Simulation summary

With r²SCAN with HSE06 band edges, we obtain for Nb3W/amorphous ZrO2 (remark: a learned potential made the glass; doubtful) a φBp of 3.97 eV.
With r²SCAN with HSE06 band edges, we obtain for CaPt/amorphous HfO2 (remark: a learned potential made the glass; doubtful) a φBp of 4.60 eV.
With r²SCAN+rVV10 with HSE06 band edges, we obtain for Bi2Se3(0001) contacted by YH2(111) (remark: this method failed a lab check: a barrier's change between two metals on one substrate) a φBp of 1.15 eV.
Calculations on amorphous La0.9Hf0.1O1.55 on GaN with r²SCAN with hybrid band edges (remark: a learned potential made the glass) yield a hole tunneling barrier of 0.216 eV.
With r²SCAN with HSE06 band edges, we obtain for Ir3Rh/amorphous ZrO2 (remark: a learned potential made the glass; doubtful) a φBp of 3.17 eV.
With r²SCAN with hybrid band edges, we obtain for amorphous B0.5Hf0.5O1.27N0.32 on GaN (remark: a learned potential made the glass) a hole tunneling barrier of 0.448 eV.
With r²SCAN with HSE06 band edges, we obtain for V3Sc/amorphous Al2O3 (remark: a learned potential made the glass; doubtful) a φBp of 4.84 eV.
Calculations on Pnma NiGe(101) on Fm-3m PbSe(110) with r²SCAN+rVV10 with HSE06 band edges (remark: this method failed a lab check: a barrier's change between two metals on one substrate) yield a φBp of 0.308 eV.
Calculations on amorphous Al0.9Sc0.1O1.5 on 4H-SiC with r²SCAN with hybrid band edges (remark: a learned potential made the glass) yield a hole tunneling barrier of 2.75 eV.
With r²SCAN with HSE06 band edges, we obtain for Pt3Fe/amorphous Al2O3 (remark: a learned potential made the glass; doubtful) a φBp of 3.24 eV.
With r²SCAN with HSE06 band edges, we obtain for Nb3Os on amorphous ZrO2 (remark: a learned potential made the glass; doubtful) a φBp of 3.96 eV.
Calculations on CdRh/amorphous SiO2 with r²SCAN with HSE06 band edges (remark: a learned potential made the glass; doubtful) yield a φBp of 5.35 eV.
With r²SCAN with HSE06 band edges, we obtain for Ti3Be on amorphous HfO2 (remark: a learned potential made the glass; doubtful) a φBp of 4.29 eV.
With r²SCAN+rVV10 with HSE06 band edges, we obtain for P63/mmc Hf(10-11) on I4mm Pb2ZrTiO6(100) [perovskite (110)] (remark: this method failed a lab check: a barrier's change between two metals on one substrate) a φBp of 2.94 eV.
Calculations on amorphous Ga0.8Sr0.2O1.4 on GaN with r²SCAN with hybrid band edges (remark: a learned potential made the glass) yield a hole tunneling barrier of 1.28 eV.
Calculations on Ru3Tl/amorphous ZrO2 with r²SCAN with HSE06 band edges (remark: a learned potential made the glass; doubtful) yield a φBp of 3.64 eV.
Calculations on 1L-PbI2 supported on TaSe2 with r²SCAN+rVV10 with HSE06 band edges (remark: this method failed a lab check: a barrier's change between two contacts, against spectra) yield a φBp of 1.27 eV.
Calculations on AlTi/amorphous ZrO2 with r²SCAN with HSE06 band edges (remark: a learned potential made the glass; doubtful) yield a φBp of 4.13 eV.
With r²SCAN with HSE06 band edges, we obtain for Al3Ir/amorphous SiO2 (remark: a learned potential made the glass; doubtful) a φBp of 5.34 eV.
With r²SCAN with HSE06 band edges, we obtain for BaNi/amorphous Al2O3 (remark: a learned potential made the glass; doubtful) a φBp of 5.05 eV.
With r²SCAN with hybrid band edges, we obtain for amorphous Hf0.9Mg0.1O1.9 on 4H-SiC (remark: a learned potential made the glass) a hole tunneling barrier of 2.11 eV.
With r²SCAN with hybrid band edges, we obtain for amorphous Ta2O5 on 4H-SiC (remark: a learned potential made the glass) a hole tunneling barrier of 2.08 eV.
Calculations on Ti3Fe/amorphous ZrO2 with r²SCAN with HSE06 band edges (remark: a learned potential made the glass; doubtful) yield a φBp of 4.18 eV.
Calculations on AuMg/amorphous Al2O3 with r²SCAN with HSE06 band edges (remark: a learned potential made the glass; doubtful) yield a φBp of 4.93 eV.
With r²SCAN with HSE06 band edges, we obtain for Os3Hf on amorphous HfO2 (remark: a learned potential made the glass; doubtful) a φBp of 3.88 eV.
With r²SCAN with HSE06 band edges, we obtain for Ti3Ru/amorphous Al2O3 (remark: a learned potential made the glass; doubtful) a φBp of 4.70 eV.
Calculations on Pb2ZrTiO6(110) [perovskite (100)] contacted by Ta(110) with r²SCAN+rVV10 with HSE06 band edges (remark: this method failed a lab check: a barrier's change between two metals on one substrate) yield a φBp of 3.10 eV.
Calculations on TiZn/amorphous HfO2 with r²SCAN with HSE06 band edges (remark: a learned potential made the glass; doubtful) yield a φBp of 4.17 eV.
With r²SCAN with HSE06 band edges, we obtain for La3Si/amorphous HfO2 (remark: a learned potential made the glass; doubtful) a φBp of 4.63 eV.
Calculations on Mg/amorphous HfO2 with r²SCAN with HSE06 band edges (remark: a learned potential made the glass; doubtful) yield a φBp of 4.64 eV.
With r²SCAN with hybrid band edges, we obtain for amorphous TaYO4 on 4H-SiC (remark: a learned potential made the glass) a hole tunneling barrier of 2.48 eV.
With r²SCAN with HSE06 band edges, we obtain for AlNb/amorphous Al2O3 (remark: a learned potential made the glass; doubtful) a φBp of 4.55 eV.